Calculated properties

compound; system; functional; remark; result
the aqueous cleavage of the Ge-Si bond of Ge(SiH3)2F-SiH3 (a cluster model of SiGe) by OH⁻; 3 further explicit waters, etchant at 1 mol/L, associative path; ωB97M-V/SMD//B3LYP-D4; this method missed its lab check; "Gibbs energy of the reactant complex relative to the separated reactants (25 °C) 16.7 kJ/mol; Gibbs energy of the first transition state relative to the separated reactants (Ge-O forms and 2 H transfers, 25 °C) 29.4 kJ/mol; Gibbs energy of the first intermediate relative to the separated reactants (adduct, 25 °C) -17.7 kJ/mol; Gibbs energy of the second transition state relative to the separated reactants (Ge-Si breaks, 25 °C) 108.0 kJ/mol; Gibbs energy of the second intermediate relative to the separated reactants (with the bond broken and a new group on the center, 25 °C) 79.1 kJ/mol; Gibbs energy of the third transition state relative to the separated reactants (H transfer, 25 °C) 88.0 kJ/mol"
Si–Si bond scission by aqueous OH⁻ in SiH(GeH3)2-SiH3 (SiGe cluster model); 3 further explicit waters, etchant at 1 mol/L, associative path; ωB97M-V/SMD//B3LYP-D4; this method missed its lab check; "Gibbs energy of the reactant complex relative to the separated reactants (25 °C) 30.9 kJ/mol; Gibbs energy of the first transition state relative to the separated reactants (Si-O forms, 25 °C) 52.5 kJ/mol; Gibbs energy of the first intermediate relative to the separated reactants (adduct, 25 °C) 25.9 kJ/mol; Gibbs energy of the second transition state relative to the separated reactants (Si-Si breaks, 25 °C) 62.5 kJ/mol; Gibbs energy of the second intermediate relative to the separated reactants (with the bond broken and a new group on the center, 25 °C) 42.5 kJ/mol; Gibbs energy of the product complex relative to the separated reactants (25 °C) -57.6 kJ/mol"
Ti-N bond-breaking reaction in wet etching of an oxidized titanium nitride surface (modeled as the cluster Ti(OH)3-NHTi(OH)3) by aqueous HF; 3 further explicit waters, etchant at 1 mol/L, a path on which the metal first binds the new group; r²SCAN-D4/SMD//B3LYP-D4; "this method missed its lab check; includes the metal's uptake of water; the metal may hold too few waters; forms with a further bridge, which can be much lower, were left out"; "Gibbs energy of the reactant complex relative to the separated reactants (25 °C) -37.7 kJ/mol; Gibbs energy of the first transition state relative to the separated reactants (Ti-F forms, 25 °C) -25.6 kJ/mol; Gibbs energy of the intermediate relative to the separated reactants (with the bond whole and a new group other than water on the metal, 25 °C) -52.3 kJ/mol; Gibbs energy of the second transition state relative to the separated reactants (Ti-N breaks, 25 °C) -36.7 kJ/mol; Gibbs energy of the product complex relative to the separated reactants (25 °C) -115.5 kJ/mol"
aqueous cleavage of the Si-H bond of Si(AsH2)(SiH3)(OH)-H (a cluster model of silicon with arsenic) by HF2⁻; 3 further explicit waters, etchant at 1 mol/L, associative path; ωB97M-V/C-PCM//B3LYP-D4; this method missed its lab check; "Gibbs energy of the reactant complex relative to the separated reactants (25 °C) 21.5 kJ/mol; Gibbs energy of the first transition state relative to the separated reactants (Si-F forms, 25 °C) 48.6 kJ/mol; Gibbs energy of the intermediate relative to the separated reactants (adduct, 25 °C) 26.2 kJ/mol; Gibbs energy of the second transition state relative to the separated reactants (Si-H breaks and H transfer, 25 °C) 56.2 kJ/mol; Gibbs energy of the product complex relative to the separated reactants (25 °C) -64.5 kJ/mol"
the aqueous cleavage of the Si-N bond of Si(NH2)3-N(SiH3)2 (a cluster model of silicon nitride) by two HF; 3 further explicit waters, etchant at 1 mol/L, its parts already together, associative path; ωB97M-V/SMD//B3LYP-D4; this method missed its lab check; "Gibbs energy of the reactant complex relative to the separated reactants (25 °C) -8.4 kJ/mol; Gibbs energy of the first transition state relative to the separated reactants (Si-F forms, 25 °C) -4.2 kJ/mol; Gibbs energy of the first intermediate relative to the separated reactants (adduct, 25 °C) -41.1 kJ/mol; Gibbs energy of the second transition state relative to the separated reactants (2 H transfers, 25 °C) -27.7 kJ/mol; Gibbs energy of the second intermediate relative to the separated reactants (adduct, 25 °C) -60.5 kJ/mol; Gibbs energy of the third transition state relative to the separated reactants (Si-F forms, 25 °C) -56.1 kJ/mol"
HF2⁻ attack on a Si(NH2)3-NHBH2 cluster representing SiBN with Si–N bond rupture in aqueous medium; 3 further explicit waters, etchant at 1 mol/L, associative path; LC-ωPBE-D3(BJ)/SMD//B3LYP-D4; this method missed its lab check; "Gibbs energy of the reactant complex relative to the separated reactants (25 °C) 19.0 kJ/mol; Gibbs energy of the first transition state relative to the separated reactants (Si-F forms, 25 °C) 29.0 kJ/mol; Gibbs energy of the first intermediate relative to the separated reactants (adduct, 25 °C) -17.8 kJ/mol; Gibbs energy of the second transition state relative to the separated reactants (H transfer, 25 °C) 76.9 kJ/mol; Gibbs energy of the second intermediate relative to the separated reactants (adduct, 25 °C) 51.4 kJ/mol; Gibbs energy of the third transition state relative to the separated reactants (Si-N breaks and H transfer, 25 °C) 59.1 kJ/mol"
splitting of Si(OSiH3)3–CH3 (a cluster mimicking low-k organosilica) at the Si–C bond by H3PO4 under aqueous conditions; 3 further explicit waters, etchant at 1 mol/L, direct path with no adduct; PBE0-D3(BJ)/SMD//B3LYP-D4; this method missed its lab check; "Gibbs energy of the reactant complex relative to the separated reactants (25 °C) 26.3 kJ/mol; Gibbs energy of the transition state relative to the separated reactants (Si-O forms, Si-C breaks and 2 H transfers, 25 °C) 186.7 kJ/mol; Gibbs energy of the product complex relative to the separated reactants (25 °C) -65.5 kJ/mol"
the aqueous cleavage of the Si-O bond of Si(OSi(OH)3)(OH)2-OSi(OH)3 (a cluster model of SiO2) by HF with H3O⁺; 3 further explicit waters, etchant at 1 mol/L, its parts already together, associative path; LC-ωPBE-D3(BJ)/SMD//B3LYP-D4; this method missed its lab check; "Gibbs energy of the reactant complex relative to the separated reactants (25 °C) 16.8 kJ/mol; Gibbs energy of the first transition state relative to the separated reactants (Si-F forms and H transfer, 25 °C) 58.7 kJ/mol; Gibbs energy of the first intermediate relative to the separated reactants (adduct, 25 °C) 28.1 kJ/mol; Gibbs energy of the second intermediate relative to the separated reactants (adduct, 25 °C) 48.0 kJ/mol; Gibbs energy of the third intermediate relative to the separated reactants (adduct, 25 °C) 41.9 kJ/mol; Gibbs energy of the fourth transition state relative to the separated reactants (Si-O breaks, 25 °C) 44.9 kJ/mol"
OH⁻ attack on a GeH3-SiH3 cluster representing SiGe with Ge–Si bond rupture in aqueous medium; 3 further explicit waters, etchant at 1 mol/L, direct path with no adduct; LC-ωPBE-D3(BJ)/SMD//B3LYP-D4; this method missed its lab check; "Gibbs energy of the reactant complex relative to the separated reactants (25 °C) 31.2 kJ/mol; Gibbs energy of the first transition state relative to the separated reactants (Ge-O forms and Ge-Si breaks, 25 °C) 128.0 kJ/mol; Gibbs energy of the intermediate relative to the separated reactants (with the bond broken and a new group on the center, 25 °C) 118.1 kJ/mol; Gibbs energy of the second transition state relative to the separated reactants (H transfer, 25 °C) 121.3 kJ/mol; Gibbs energy of the product complex relative to the separated reactants (25 °C) 24.0 kJ/mol"
the aqueous cleavage of the Si-O bond of Si(OH)-O at a corner of the cube Si8O12, whose other corners bear H (a cluster model of SiO2) by HF with H3O⁺; 3 further explicit waters, etchant at 1 mol/L, its parts already together, associative path; ωB97M-V/C-PCM//B3LYP-D4; this method missed its lab check; "Gibbs energy of the reactant complex relative to the separated reactants (25 °C) 43.9 kJ/mol; Gibbs energy of the first transition state relative to the separated reactants (Si-F forms and H transfer, 25 °C) 95.1 kJ/mol; Gibbs energy of the first intermediate relative to the separated reactants (adduct, 25 °C) 31.3 kJ/mol; Gibbs energy of the second intermediate relative to the separated reactants (adduct, 25 °C) 64.4 kJ/mol; Gibbs energy of the third transition state relative to the separated reactants (Si-O breaks and H transfer, 25 °C) 71.9 kJ/mol; Gibbs energy of the product complex relative to the separated reactants (25 °C) 15.9 kJ/mol"
aqueous cleavage of the Si-H bond of Si(SiH3)(CH3)(OH)-H (a cluster model of silicon with carbon) by OH⁻; 3 further explicit waters, etchant at 1 mol/L, associative path; DLPNO-CCSD(T)/CBS//B3LYP-D4 plus ωB97M-V/SMD solvation; this method missed its lab check; "Gibbs energy of the reactant complex relative to the separated reactants (25 °C) -9.3 kJ/mol; Gibbs energy of the first transition state relative to the separated reactants (Si-O forms, 25 °C) 50.0 kJ/mol; Gibbs energy of the intermediate relative to the separated reactants (adduct, 25 °C) 30.7 kJ/mol; Gibbs energy of the second transition state relative to the separated reactants (Si-H breaks and 2 H transfers, 25 °C) 56.8 kJ/mol; Gibbs energy of the product complex relative to the separated reactants (25 °C) -84.8 kJ/mol"
the aqueous cleavage of the Ge-Si bond of GeH-Si at a corner of a ten-atom cage cut from silicon and capped with H, as on a (111) face, with Si elsewhere (a cluster model of SiGe) by OH⁻; 3 further explicit waters, etchant at 1 mol/L, direct path with no adduct; r²SCAN-D4/SMD//B3LYP-D4; this method missed its lab check; "Gibbs energy of the reactant complex relative to the separated reactants (25 °C) 28.7 kJ/mol; Gibbs energy of the intermediate relative to the separated reactants (with the bond broken and a new group on the center, 25 °C) 110.1 kJ/mol; Gibbs energy of the second transition state relative to the separated reactants (H transfer, 25 °C) 112.0 kJ/mol; Gibbs energy of the product complex relative to the separated reactants (25 °C) 46.2 kJ/mol"
rupture of the Si–N linkage of Si(NH2)3-NHSiH3, a molecular model of silicon nitride, by HF together with HCl in aqueous medium; 3 further explicit waters, etchant at 1 mol/L, its parts already together, associative path; ωB97M-V/C-PCM//B3LYP-D4; this method missed its lab check; "Gibbs energy of the reactant complex relative to the separated reactants (25 °C) -36.0 kJ/mol; Gibbs energy of the first transition state relative to the separated reactants (Si-F forms, 25 °C) -20.3 kJ/mol; Gibbs energy of the first intermediate relative to the separated reactants (adduct, 25 °C) -118.4 kJ/mol; Gibbs energy of the second transition state relative to the separated reactants (Si-O forms, 25 °C) -76.3 kJ/mol; Gibbs energy of the second intermediate relative to the separated reactants (adduct, 25 °C) -78.9 kJ/mol; Gibbs energy of the third transition state relative to the separated reactants (2 H transfers, 25 °C) -71.4 kJ/mol"
Si nitride Si-N bond cleavage by F⁻ (Si(OH)3-NHSiF3 cluster, water as solvent); 3 further explicit waters, etchant at 1 mol/L, associative path; PBE0-D3(BJ)/SMD//B3LYP-D4; this method missed its lab check; "Gibbs energy of the reactant complex relative to the separated reactants (25 °C) 2.0 kJ/mol; Gibbs energy of the first transition state relative to the separated reactants (Si-F forms, 25 °C) 70.0 kJ/mol; Gibbs energy of the intermediate relative to the separated reactants (adduct, 25 °C) 15.5 kJ/mol; Gibbs energy of the second transition state relative to the separated reactants (Si-N breaks, 25 °C) 69.7 kJ/mol; Gibbs energy of the product complex relative to the separated reactants (25 °C) 0.3 kJ/mol"
aqueous cleavage of the Si-Si bond of SiH2(OH)-SiH2BH3⁻ (a cluster model of boron-doped silicon) by F⁻; 3 further explicit waters, etchant at 1 mol/L, associative path; DLPNO-CCSD(T)/CBS//B3LYP-D4 plus ωB97M-V/SMD solvation; "this method missed its lab check; continuum solvation is poor at so high a charge"; "Gibbs energy of the reactant complex relative to the separated reactants (25 °C) 32.5 kJ/mol; Gibbs energy of the first transition state relative to the separated reactants (Si-F forms, 25 °C) 76.6 kJ/mol; Gibbs energy of the intermediate relative to the separated reactants (adduct, 25 °C) 58.4 kJ/mol; Gibbs energy of the second transition state relative to the separated reactants (Si-Si breaks and 2 H transfers, 25 °C) 130.6 kJ/mol; Gibbs energy of the product complex relative to the separated reactants (25 °C) -66.2 kJ/mol"
aqueous cleavage of the Si-O bond of SiH2(OSiH3)-OSiH3 (a cluster model of hydrogen silsesquioxane) by water (helped by H3PO4); 3 further explicit waters, etchant at 1 mol/L, associative path; PBE0-D3(BJ)/SMD//B3LYP-D4; this method missed its lab check; "Gibbs energy of the reactant complex relative to the separated reactants (25 °C) 32.7 kJ/mol; Gibbs energy of the first transition state relative to the separated reactants (Si-O forms and 3 H transfers, 25 °C) 70.7 kJ/mol; Gibbs energy of the intermediate relative to the separated reactants (adduct, 25 °C) 67.6 kJ/mol; Gibbs energy of the product complex relative to the separated reactants (25 °C) 30.9 kJ/mol"
the aqueous cleavage of the Si-N bond of Si(NH2)3-N(SiH3)2 (a cluster model of silicon nitride) by H3PO4; 3 further explicit waters, etchant at 1 mol/L, associative path; LC-ωPBE-D3(BJ)/SMD//B3LYP-D4; this method missed its lab check; "Gibbs energy of the reactant complex relative to the separated reactants (25 °C) -6.3 kJ/mol; Gibbs energy of the first transition state relative to the separated reactants (Si-O forms, 25 °C) 4.5 kJ/mol; Gibbs energy of the first intermediate relative to the separated reactants (adduct, 25 °C) -29.3 kJ/mol; Gibbs energy of the second transition state relative to the separated reactants (2 H transfers, 25 °C) -14.0 kJ/mol; Gibbs energy of the second intermediate relative to the separated reactants (adduct, 25 °C) -74.6 kJ/mol; Gibbs energy of the third transition state relative to the separated reactants (2 H transfers, 25 °C) -37.3 kJ/mol"
the aqueous cleavage of the Si-O bond of Si(OSiH3)2(CH3)-OSiH3 (a cluster model of a low-k organosilicate) by HF; 3 further explicit waters, etchant at 1 mol/L, associative path; ωB97M-V/SMD//B3LYP-D4; this method missed its lab check; "Gibbs energy of the reactant complex relative to the separated reactants (25 °C) 33.4 kJ/mol; Gibbs energy of the first transition state relative to the separated reactants (Si-F forms and 2 H transfers, 25 °C) 71.4 kJ/mol; Gibbs energy of the intermediate relative to the separated reactants (adduct, 25 °C) 68.4 kJ/mol; Gibbs energy of the product complex relative to the separated reactants (25 °C) 22.2 kJ/mol"
Si–Si bond cleavage by water in the Si cluster model SiH(SiH3)F-SiH3 in the aqueous phase; 3 further explicit waters, in pure water, associative path; PBE0-D3(BJ)/SMD//B3LYP-D4; this method missed its lab check; "Gibbs energy of the reactant complex relative to the separated reactants (25 °C) 18.7 kJ/mol; Gibbs energy of the intermediate relative to the separated reactants (adduct, 25 °C) 66.5 kJ/mol; Gibbs energy of the second transition state relative to the separated reactants (Si-Si breaks and 2 H transfers, 25 °C) 89.6 kJ/mol; Gibbs energy of the product complex relative to the separated reactants (25 °C) -66.3 kJ/mol"
aqueous cleavage of the Si-O bond of Si(OH)2F-OSiH3 (a cluster model of SiO2) by water (helped by NH4⁺); 3 further explicit waters, etchant at 1 mol/L, associative path; ωB97M-V/C-PCM//B3LYP-D4; this method missed its lab check; "Gibbs energy of the reactant complex relative to the separated reactants (25 °C) 18.3 kJ/mol; Gibbs energy of the first transition state relative to the separated reactants (Si-O forms, 25 °C) 52.9 kJ/mol; Gibbs energy of the first intermediate relative to the separated reactants (adduct, 25 °C) 44.4 kJ/mol; Gibbs energy of the second intermediate relative to the separated reactants (adduct, 25 °C) 67.6 kJ/mol; Gibbs energy of the third intermediate relative to the separated reactants (adduct, 25 °C) 58.0 kJ/mol; Gibbs energy of the fourth transition state relative to the separated reactants (Si-O breaks, 25 °C) 63.4 kJ/mol"
reaction of OH⁻(aq) with the low-k SiOCH model cluster SiF3-CH3 that cleaves the Si–C bond; no further explicit waters, etchant at 1 mol/L, associative path; DLPNO-CCSD(T)/CBS//B3LYP-D4 plus ωB97M-V/SMD solvation; "this method missed its lab check; with so few waters the separated reactants lie too high, so the etchant seems too reactive"; "Gibbs energy of the reactant complex relative to the separated reactants (25 °C) 19.0 kJ/mol; Gibbs energy of the first transition state relative to the separated reactants (Si-O forms, 25 °C) 27.1 kJ/mol; Gibbs energy of the intermediate relative to the separated reactants (adduct, 25 °C) -96.4 kJ/mol; Gibbs energy of the second transition state relative to the separated reactants (Si-C breaks and H transfer, 25 °C) 57.1 kJ/mol; Gibbs energy of the product complex relative to the separated reactants (25 °C) -162.7 kJ/mol"
Si–Si bond scission by HF2⁻ in water for the silicon model cluster SiH2(OH)–SiH3; 3 further explicit waters, etchant at 1 mol/L, associative path; DLPNO-CCSD(T)/CBS//B3LYP-D4 plus ωB97M-V/SMD solvation; this method missed its lab check; "Gibbs energy of the reactant complex relative to the separated reactants (25 °C) 21.4 kJ/mol; Gibbs energy of the first transition state relative to the separated reactants (Si-F forms, 25 °C) 58.3 kJ/mol; Gibbs energy of the first intermediate relative to the separated reactants (adduct, 25 °C) 37.2 kJ/mol; Gibbs energy of the second transition state relative to the separated reactants (Si-Si breaks, 25 °C) 70.6 kJ/mol; Gibbs energy of the second intermediate relative to the separated reactants (with the bond broken and a new group on the center, 25 °C) 60.8 kJ/mol; Gibbs energy of the third transition state relative to the separated reactants (H transfer, 25 °C) 64.3 kJ/mol"
the aqueous cleavage of the Ga-N bond of [Ga(OH)3-NH2]⁻ (a cluster model of GaN in an alkali) by H3PO4; 3 further explicit waters, etchant at 1 mol/L, a path on which the metal first binds the new group; r²SCAN-D4/SMD//B3LYP-D4; "this method missed its lab check; includes the metal's uptake of water; the metal may hold too few waters"; "Gibbs energy of the reactant complex relative to the separated reactants (25 °C) -96.8 kJ/mol; Gibbs energy of the first transition state relative to the separated reactants (Ga-O forms, 25 °C) -87.1 kJ/mol; Gibbs energy of the intermediate relative to the separated reactants (with the bond whole and a new group other than water on the metal, 25 °C) -110.6 kJ/mol; Gibbs energy of the second transition state relative to the separated reactants (Ga-N breaks, 25 °C) -78.2 kJ/mol; Gibbs energy of the product complex relative to the separated reactants (25 °C) -110.2 kJ/mol"
aqueous cleavage of the Si-O bond of Si(OH)3-OAl(OH)3⁻ (a cluster model of a silicate of Al) by acid hydrolysis with H3O⁺; 3 further explicit waters, etchant at 1 mol/L, associative path; LC-ωPBE-D3(BJ)/SMD//B3LYP-D4; "this method missed its lab check; includes the metal's uptake of water; the metal may hold too few waters; forms with a further bridge, which can be much lower, were left out"; "Gibbs energy of the reactant complex relative to the separated reactants (25 °C) -19.3 kJ/mol; Gibbs energy of the first intermediate relative to the separated reactants (adduct, 25 °C) 51.0 kJ/mol; Gibbs energy of the second transition state relative to the separated reactants (2 H transfers, 25 °C) 62.6 kJ/mol; Gibbs energy of the second intermediate relative to the separated reactants (adduct, 25 °C) 52.1 kJ/mol; Gibbs energy of the product complex relative to the separated reactants (25 °C) 8.7 kJ/mol"